Formula & Space group & Case & Functional & Vibrational energy ħω of B in the fixed host (lower of two modes across the path) [meV] & Vibrational energy ħω of B in the fixed host (higher of two modes across the path) [meV] \\
\hline
IrO2 & P42/mnm & B migration by the interstitial mechanism, at the highest saddle for diffusion in three dimensions, B next to 2 O, host Ir displaced off the lattice sites & r²SCAN & 102 & 128 \\